Computed values

r2SCAN predicts that Y5Fe2B6 in R-3m has a minimum B–B interatomic distance of 1.79 Å, a dNN(Fe–B) of 2.13 Å, a dNN(Y–B) of 2.65 Å and a dNN(Y–Fe) of 2.86 Å.
r2SCAN+rVV10 predicts that Bi5O7F in C2/m has a dNN(Bi–O) of 2.09 Å and a dNN(Bi–F) of 2.83 Å.
r2SCAN gives Li3SmAs2 in P-3m1 a dNN(Li–As) of 2.56 Å, a minimum Li–Li interatomic distance of 2.65 Å and a dNN(Sm–As) of 3.02 Å.
r2SCAN predicts that MgTiIrZn in F-43m has a dNN(Mg–Ir) of 2.70 Å and a dNN(Ti–Zn) of 2.70 Å.
r2SCAN predicts that BaZnSn3 in I4mm has a dNN(Zn–Sn) of 2.69 Å and a dNN(Ba–Sn) of 3.71 Å.
r2SCAN gives LiTlZn2O4 in I-42m a dNN(Li–O) of 1.98 Å, a dNN(Zn–O) of 1.98 Å and a dNN(Tl–O) of 2.16 Å.
r2SCAN gives Y5Ir4Zn in P4/mmm a dNN(Y–Ir) of 2.93 Å and a dNN(Y–Zn) of 3.07 Å.
r2SCAN gives Co2NiGa in Cmcm a minimum Co–Co interatomic distance of 2.41 Å and a dNN(Ni–Ga) of 2.44 Å.
r2SCAN+U gives LiCoCrO4 in C2/c a dNN(Co–O) of 1.87 Å, a dNN(Li–O) of 1.90 Å and a dNN(Cr–O) of 1.96 Å.
r2SCAN predicts that Ni2Au2Zn3 in C2/m has a minimum Zn–Zn interatomic distance of 2.45 Å, a minimum Ni–Ni interatomic distance of 2.53 Å, a dNN(Ni–Zn) of 2.58 Å and a dNN(Au–Zn) of 2.63 Å.
r2SCAN predicts that Mg4Au5Bi in P4/mmm has a dNN(Mg–Au) of 2.78 Å and a dNN(Au–Bi) of 3.26 Å.
r2SCAN predicts that Y3Pd5Ga6 in Pmmn has a dNN(Pd–Ga) of 2.55 Å, a dNN(Y–Pd) of 2.96 Å and a dNN(Y–Ga) of 2.99 Å.
r2SCAN predicts that Ti6FeTe2 in P-62m has a dNN(Ti–Fe) of 2.45 Å and a dNN(Ti–Te) of 2.81 Å.
r2SCAN+U predicts that RaCr(AsO4)2 in C2/m has a dNN(As–O) of 1.66 Å, a dNN(Cr–O) of 1.84 Å and a dNN(Ra–O) of 2.82 Å.
r2SCAN predicts that SrNi6Cu6 in Immm has a minimum Ni–Ni interatomic distance of 2.35 Å, a minimum Cu–Cu interatomic distance of 2.39 Å, a dNN(Ni–Cu) of 2.41 Å and a dNN(Sr–Cu) of 2.97 Å.
r2SCAN predicts that CrFe in Cmme has a minimum Cr–Cr interatomic distance of 2.44 Å and a minimum Fe–Fe interatomic distance of 2.44 Å.
r2SCAN predicts that Mg5Rh6Al in Immm has a dNN(Rh–Al) of 2.59 Å and a dNN(Mg–Rh) of 2.64 Å.
r2SCAN gives Sc3Zr2S8 in C2/m a dNN(Zr–S) of 2.47 Å and a dNN(Sc–S) of 2.52 Å.
r2SCAN predicts that Hf3Zr2 in Cmcm has a minimum Hf–Hf interatomic distance of 3.13 Å and a dNN(Hf–Zr) of 3.15 Å.
r2SCAN predicts that Zr3Ni2IrZn3 in P-62m has a dNN(Ni–Zn) of 2.56 Å, a dNN(Ir–Zn) of 2.59 Å and a dNN(Zr–Ni) of 2.73 Å.
r2SCAN+rVV10 predicts that C22H42N4NiO6 in P-1 has a dNN(H–O) of 1.01 Å, a dNN(N–H) of 1.02 Å, a dNN(H–C) of 1.09 Å, a dNN(C–O) of 1.26 Å and a dNN(N–Ni) of 2.07 Å.
r2SCAN+rVV10 predicts that C28H26Cu2N6S4 in P-1 has a dNN(H–C) of 1.08 Å, a dNN(N–C) of 1.17 Å, a minimum C–C interatomic distance of 1.36 Å, a dNN(C–S) of 1.64 Å and a dNN(N–Cu) of 1.92 Å.
r2SCAN+U predicts that Cu2(OH)3Cl in Pnma has a dNN(O–H) of 0.97 Å, a dNN(Cu–O) of 1.94 Å and a dNN(H–Cl) of 2.10 Å.
r2SCAN gives CaEuAl3O7 in P2_1 a dNN(Al–O) of 1.73 Å, a dNN(Eu–O) of 2.34 Å and a dNN(Ca–O) of 2.37 Å.
r2SCAN+rVV10 gives Na4MnSc3Te8 in R-3m a dNN(Mn–Te) of 2.88 Å, a dNN(Sc–Te) of 2.92 Å and a dNN(Na–Te) of 3.16 Å.
r2SCAN predicts that Pd2TiSi in Cmcm has a dNN(Pd–Si) of 2.42 Å and a dNN(Ti–Si) of 2.68 Å.
r2SCAN predicts that PtTi3Te6 in R-3 has a dNN(Ti–Te) of 2.77 Å and a dNN(Pt–Te) of 2.78 Å.
r2SCAN gives Ba4Mg3 in I4/mmm a minimum Mg–Mg interatomic distance of 3.34 Å and a dNN(Ba–Mg) of 3.70 Å.
r2SCAN+rVV10 gives Li2AgBr3 in Imm2 a dNN(Li–Br) of 2.50 Å and a dNN(Ag–Br) of 2.68 Å.
r2SCAN predicts that Li2LaPuF8 in I-4 has a dNN(Li–F) of 1.90 Å, a dNN(Pu–F) of 2.36 Å and a dNN(La–F) of 2.40 Å.
r2SCAN predicts that Ca5MgAg4 in P4/mmm has a dNN(Ca–Ag) of 3.17 Å and a dNN(Ca–Mg) of 3.47 Å.
r2SCAN predicts that Ba2CuAu6Ge in R-3m has a dNN(Au–Ge) of 2.53 Å, a dNN(Cu–Au) of 2.53 Å and a dNN(Ba–Au) of 3.53 Å.